Simulation summary

Compound, Case, Functional, Remark, Energy of charge state q minus the mean energy of states q−1 and q+1 (q is never stable when positive) [eV]
amorphous InGaZnO4 of low density (5.53 g/cm³), "O vacancy (charge +1; the missing O was bonded to 2 In and 1 Ga; nearest metals Ga at 1.9 Å, In at 1.9 Å, In at 2.5 Å, Zn at 3.2 Å and In at 3.5 Å)", HSE, not checked against measurements; a learned potential made the glass, 0.96